Calculated properties

* Ti2N (P42/mnm), O migration by the interstitial mechanism, at the highest saddle for diffusion along [001], O next to 4 Ti: r2SCAN meta-GGA lower vibrational energy ħω of O perpendicular to the migration path (host atoms fixed) 66 meV, vibrational quantum of O for the higher of two modes orthogonal to the reaction coordinate (rigid host) 66 meV
* Os (P63/mmc), O migration by the interstitial mechanism, at the highest saddle for diffusion along [001], O next to 3 Os: r2SCAN meta-GGA lower vibrational energy ħω of O perpendicular to the migration path (host atoms fixed) 104 meV, vibrational quantum of O for the higher of two modes orthogonal to the reaction coordinate (rigid host) 104 meV
* TaC (Fm-3m), O trapped at a vacancy of Ta, O next to 5 Ta, host C displaced off the lattice sites: r2SCAN meta-GGA lowest of the three local vibrational mode energies of O (host atoms fixed) 38 meV, intermediate ħω of the three localized O modes in a rigid host lattice 38 meV, ħω_max of the three O modes (fixed host) 50 meV
* Ti5Si3 (P63/mcm), oxygen diffusing interstitially, O at the maximum of the energy profile for [001] diffusion, neighboring 3 Ti: r2SCAN meta-GGA lower vibrational energy ħω of O perpendicular to the migration path (host atoms fixed) 64 meV, vibrational quantum of O for the higher of two modes orthogonal to the reaction coordinate (rigid host) 64 meV
* ScAl (Pm-3m), oxygen in an interstitial position (O_i), most stable position, O coordination: 2 Al + 4 Sc: r2SCAN meta-GGA lowest of the three local vibrational mode energies of O (host atoms fixed) 42 meV, intermediate ħω of the three localized O modes in a rigid host lattice 42 meV, ħω_max of the three O modes (fixed host) 64 meV